First-principles data

- Ta₄Sr₃O₁₂ [Im3̄, cubic], Ca_Sr, substituted fraction x = 1/6: vdW-DF2 (remark: doubtful: it includes the strain energy of another functional's geometry) substitution energy E_sub 0.31 eV
- C15 Co₂Ti, Pt_Co, substituted fraction x = 1/16: AM05 (remark: doubtful: it includes the strain energy of another functional's geometry) substitution energy E_sub -0.32 eV